Simulation summary

Within LAK ΔSCF on r²SCAN geometries, an O atom (neighbours Ga at 2.00 Å (which has 4 O), In at 2.05 Å (4 O), In at 2.09 Å (6 O); 2.55 Å from the defect) at interstitial H (charge -1; as H on metal; nearest metals Ga at 1.7 Å, Zn at 1.8 Å, Ga at 3.1 Å, In at 3.4 Å and In at 3.5 Å) in InGaZnO4 in a low-density amorphous state at 4.75 g/cm³ (remark: not checked against measurements; a learned potential made the glass; usually not the lowest form at this charge; without the cell's charged background, about 0.2 eV higher per unit of positive charge) is found to have an oxygen 1s core-level binding energy minus its mean value in the film without defects of -0.37 eV.